Simulation summary

[r2SCAN meta-GGA] AlHf4N4 [I4/m], pressurized to 4 GPa: change in volume = -1.781 %
[HSE06 hybrid DFT] MgZn3Se2Te2 [P3m1], pressurized to 6 GPa: change in volume = -9.422 %
[HSE06 hybrid DFT] Pb3SnO6 [R-3], pressurized to 6 GPa: change in volume = -4.329 %
[r2SCAN meta-GGA] wurtzite BeS, pressurized to 4.5 GPa: change in volume = -4.202 %
[r2SCAN+rVV10] BN [P-6m2], at 4.5 GPa: change in volume = -7.621 %
[r2SCAN meta-GGA] K2NiF4-type Ba2ZrO4, pressurized to 9 GPa: change in volume = -6.351 %
[r2SCAN meta-GGA] B2PAs [P-4m2], pressurized to 12 GPa: change in volume = -6.520 %
[HSE06 hybrid DFT] Sr4GeS5 [I4], pressurized to 4 GPa: change in volume = -6.885 %
[r2SCAN meta-GGA] Zn2SSe [P3m1], pressurized to 2 GPa: change in volume = -2.599 %
[r2SCAN+rVV10] SnTiS2Se2 [P3m1], pressurized to 2 GPa: change in volume = -5.319 %
[r2SCAN+D3(BJ)] γ-InSe [R3m], at 6 GPa: change in volume = -12.95 %
[r2SCAN meta-GGA] Cu3AsSe3S [R3m], pressurized to 1 GPa: change in volume = -1.361 %
[r2SCAN meta-GGA] MgZnO2 [P63mc], pressurized to 9 GPa: change in volume = -5.528 %
[r2SCAN+D3(BJ)] HfSeTe [P3m1], at 1.5 GPa: change in volume = -4.655 %
[r2SCAN meta-GGA] Pb5Se4Te [R-3m], pressurized to 8 GPa: change in volume = -11.64 %
[r2SCAN meta-GGA] HfTiSnO6 [P312], pressurized to 4.5 GPa: change in volume = -2.028 %